Computed values

Q: What does r²SCAN ΔSCF give for Zn on Si's site in 4H-SiC (space group P63mc) (4H polytype, charge -2, on the Si site with 4 C at 1.89 to 1.90 Å, atom: C with 3 Si at 1.82 Å and 1 Zn at 2.03 Å, 2.0 Å from the defect) (remark: such values missed their lab check)?
A: The core-level C 1s binding-energy shift (relative to the same site in the perfect crystal) is -1.78 eV, the core-level C 1s binding-energy shift (relative to the mean over C's sites in the perfect crystal) is -1.75 eV, the initial-state part of the C 1s shift (relative to the same site in the perfect crystal) is -1.71 eV and the final-state (screening) part of the C 1s shift (relative to the same site in the perfect crystal) is -0.07 eV.

Task: estimate the ωB97M-V//ωB97X-D3(BJ) result for the electron-attachment-induced fragmentation of vapor-phase CoBr(CO)2 into Co(CO)2⁻ and neutral Br (remark: not checked against measurements; a ground state's spin is unsure; spin-contaminated).
Answer: thermochemical threshold energy at 0 K 2.66 eV

Task: estimate the harmonic transition-state theory on r²SCAN+rVV10//rev-vdW-DF2 result for the reaction H2* → 2 H* on Ru/Si-terminated CsCl-type RuSi(110) (remark: the same calculation in rev-vdW-DF2 missed its lab check on barriers).
Answer: log10 of the forward rate constant in s⁻¹ (200 °C) 12.7, log10 of the forward rate constant in s⁻¹ (300 °C) 12.8, log10 of the forward rate constant in s⁻¹ (400 °C) 12.8, log10 of the backward rate constant in s⁻¹ (300 °C, per site at unit coverages) 11.5 and log10 of the reaction probability per collision from the gas (300 °C) 0.0

Task: estimate the DFT-r2SCAN result for the O_{C}-O_{C} complex in diamond (C) (charge-state-specific ground-state geometry).
Answer: lowest principal value of the elastic dipole (positive if it expands the crystal) (charge +2, Fermi level at the valence band top) -0.9 eV, middle principal value of the elastic dipole (positive if it expands the crystal) (charge +2, Fermi level at the valence band top) -0.9 eV and highest principal value of the elastic dipole (positive if it expands the crystal) (charge +2, Fermi level at the valence band top) 27.3 eV

Q: What does transition-state theory on r²SCAN+rVV10 give for the reaction aniline → NHPh* + H* (by N-H scission, opening one of the surface's Si-O bonds) on methyl-terminated amorphous SiO2 with residual OH (2.8 Si-CH3 and 1.4 OH per nm²), a model of SiOCH (1.45 nm² supercell, gas pressure 10 Pa) (remark: this method missed its lab check on sticking probabilities; one patch of a glass that a learned potential made; the slab may have a lower form)?
A: The Arrhenius activation energy of the reaction from the adsorbed state (250 °C) is 1.41 eV, the log10 of the prefactor of the reaction from the adsorbed state in s⁻¹ (250 °C) is 12.2, the log10 of the rate constant of the reaction from the adsorbed state in s⁻¹ (250 °C) is -1.5, the log10 of the reverse rate constant in s⁻¹ (250 °C) is 2.3 and the log10 of the forward rate per site in s⁻¹, ignoring the reverse reaction (250 °C) is -6.8.

Task: estimate the ωB97M-V//ωB97X-D3(BJ) result for the gas-phase dissociation Zr(CH2SiMe3)Cl3⁺ (rearranged) → Zr(CH2SiMe3)Cl2⁺ (rearranged) + Cl (remark: not checked against measurements).
Answer: dissociation energy at 0 K 2.14 eV

Task: estimate the RPBE//rev-vdW-DF2 result for cyclo[C(CH2CH3)(SiI3)CHCHCHCH]* → EtCp* + SiI3* on Ni/Si-terminated NiSi(111) (remark: not checked against measurements).
Answer: reaction energy (each species adsorbed separately) -1.34 eV

Q: What does r²SCAN molecular dynamics give for the recoil ejection of N from the surface of rearranged form of bare β-Si3N4(0001) (kick along the outward normal to the N atom, which has 3 N-Si bonds to the surface and lies 0.46 Å below the highest atom, 1.50 nm² cell at 0 K, one trajectory after a recoil of 11.79 eV)?
A: The rise of the N (at 4.33 fs) is 0.54 Å, the rise of the N (at 9.3 fs) is 1.07 Å, the rise of the N (at 14.44 fs) is 1.50 Å, the rise of the N (at 22.12 fs) is 2.00 Å, the rise of the N (at 33.04 fs) is 2.53 Å and the rise of the N (at 48.13 fs) is 3.05 Å.

Task: estimate the DFT-r2SCAN result for a regular Si-Si bond with added 2 F near the interface of SiO2 on Si(001) (model 2) (1.9 Å into the Si from interface 1) (remark: one site in one model; one charge is only metastable; the same calculation in HSE06 missed its lab check).
Answer: transition level above valence band of Si (+2/0) -1.22 eV

Q: What does DFT-r2SCAN give for the C54 TiSi2(001) / 7.7 Cl atoms per nm² / bcc Mo(110) junction (bottom → top, 4:11 surface cells, max. strain 2%, θ = 13° between close-packed rows of successive crystals, axes a < b < c) (remark: this method missed its lab check; an idealized interface; the parted faces rebuild; a lower structure may exist)?
A: The work of separation (at the weakest cut) is 0.86 J/m².

Q: What does HSE06-D3(BJ)//r²SCAN+rVV10 give for the reaction Si-H* + SiH3Cl → Si-Cl* + SiH4 on H-terminated Si(110) (one H per top-layer Si atom) (surface cell area 1.25 nm²) (remark: r2SCAN+rVV10 missed its lab check on barriers)?
A: The activation barrier (from the adsorbed state) is 1.84 eV and the transition-state energy (relative to the separated reactants) is 1.55 eV.

Task: estimate the ωB97M-V//ωB97X-D3(BJ) result for gaseous TiCl(OH) (name: chloro(hydroxo)titanium) (remark: the singlet is spin-contaminated, so the true gap is probably about twice this).
Answer: electronic energy of the singlet relative to the triplet 0.33 eV